When the (11-20) surface of Ga2NAs (P3m1) (7.1 Å film) is calculated with r2SCAN+D4 (remark: doubtful: it includes the strain energy of another functional's geometry), the surface formation energy is 0.27 J/m2.
We ran DFT (PBE) on the (110) surface of B2 CoFe (Pm-3m) (6.0 Å film) and found that its total magnetic moment per atom is 2.30 μ_B/atom.
When Sb substituting for Zr in Sr2ZrTiO6 (I4/m) (1 in 4) is calculated with PET-OMat-S (machine-learned potential), the substitutional energy is 6.38 eV.
When rutile-type RuO₂ is calculated with DFT (PBEsol), the density of states within about 0.4 eV of the Fermi energy is 0.686 states/eV per atom.
We ran PBE+D3(BJ) on a sheet of InGaSSe (R3m) (4 layers) and found that its cleavage energy is 0.34 J/m2.
When Ga₂AlN₃(101̄0) surface (#164) (10.3 Å thick film) is calculated with DFT (PBEsol) (remark: doubtful: it includes the strain energy of another functional's geometry), the surface formation energy is 3.43 J/m2.
We ran LAK on LiC(100) surface (#71) (7.3 Å thick film) and found that its E_vac − E_VBM is 6.29 eV.
We ran SevenNet-0 (machine-learned potential) on anti-CdI2-type Ti₂O and found that its ΔH_f is -1.85 eV/atom.